First-principles data

Compound	Case	Theory	Remark	Result
amorphous GeO2	reaction Ge-O + HCl → Ge-Cl + H-O of one molecule with one Ge-O bond, at one 1.75 Å bond picked for a low transition state, with the attacked Ge bonded to 4 O, and the leaving O to 2 Ge at an angle of 119° to the bond, with the molecule beside it, before it reacts	r2SCAN+rVV10	a learned potential made the glass	Bader charge of the attacked Ge 2.51 e; Bader charge of the leaving O -1.23 e; Bader charge of the molecule's Cl -0.36 e; Bader charge of the transferred H 0.35 e
N on O's site near the interface of Al2O3 on GaN(0001)	1.8 Å into the amorphous Al2O3 from interface 2, the N face, (000-1), of GaN against Al2O3, at a site bonded to 3 Al	r²SCAN	one site in one model; the defect moves or rebonds away from this site; the same calculation in HSE06 missed its lab check	effective correlation energy U (charge 0) 0.77 eV
gas-phase abstraction Rh(MeCp)(chd) + Br → Rh(cyclo[CH2CHCHCHCHCH])(MeCp) + HBr	chd: 1,3-cyclohexadiene	ωB97X-D3(BJ)	-	activation entropy at 298 K and 1 bar (from separated reactants, doublet path) -123.1 J/(mol K); zero-point contribution to the activation enthalpy (from separated reactants, doublet path) -19.3 kJ/mol
surface reaction ZrI(a) → Zr(a) + I(a) on Si-terminated ZrSi₂(021), indexed with c < a < b	-	r2SCAN+rVV10//rev-vdW-DF2	the same calculation in rev-vdW-DF2 missed its lab check	activation barrier from the adsorbed reactant 1.22 eV